When CdZn3O4 (P3m1) is calculated with DFT (r2SCAN), the net spin moment is 0.00 μ_B/atom. When LiEuCu2P2 (P-3m1) is calculated with DFT (r2SCAN), the net spin moment is 0.00 μ_B/atom. When Ca2Ni6As5 (C2/m) is calculated with DFT (r2SCAN), the net spin moment is 0.00 μ_B/atom. When Ba4OF6 (P42/nmc) is calculated with PBE0, the net spin moment is 0.00 μ_B/atom. When YGa7Al24N32 (Cm) is calculated with r2SCANh, the net spin moment is 0.00 μ_B/atom. When YMnGa (Pnma) is calculated with DFT (r2SCAN), the net spin moment is 0.00 μ_B/atom. When Co3Ni13 (Amm2) is calculated with DFT (r2SCAN), the net spin moment is 0.94 μ_B/atom. We ran r2SCAN+rVV10 on In6Sn7 (R-3m) and found that its net spin moment is 0.00 μ_B/atom.